{"formula": "o-HfO2", "sg": "Pca21, orthorhombic", "xc": "PBEsol", "energy relative to the P21/c structure [meV/atom]": 21.43}